indium aluminum arsenide InAl5As6 (space group No. 156) by MS2 → harmonic mean of the directional hole effective masses 0.293 m_e
gold scandium oxide AuScO2 (space group No. 194), (0001) biaxial strain, ε = -1.5% by DFT-PBEsol → harmonic mean of the directional hole effective masses 0.558 m_e, E(ε) − E(0) 4.466 meV/atom, mean in-plane stress (negative in compression) -3.390 GPa
lanthanum lutetium aluminum oxide LaLuAl2O6 (space group No. 121), uniaxially strained by +2% along [110], zero transverse strain by DFT-PBEsol (remark: doubtful) → harmonic mean of the directional hole effective masses 1.099 m_e
ZnCdSSe (space group No. 25), pressure: 1 GPa by LDA (VWN) → harmonic mean of the directional hole effective masses 0.216 m_e
CuPt-ordered GaInP2 by PW91 → harmonic mean of the directional hole effective masses 0.135 m_e
zirconium tin sulfide ZrSnS4 (space group No. 164) by LDA (VWN) → harmonic mean of the directional hole effective masses 0.718 m_e
scandium aluminum nitride Sc3AlN4 (space group No. 166), [11-20] axis strained uniaxially by -1% by DFT-PBE (remark: doubtful: the gap is so narrow that the bands may be inverted) → harmonic mean of the directional hole effective masses 0.407 m_e
SnSi5C6 (space group No. 156), (0001) biaxial strain, ε = -1.2% by GLLB-SC → harmonic mean of the directional hole effective masses 0.601 m_e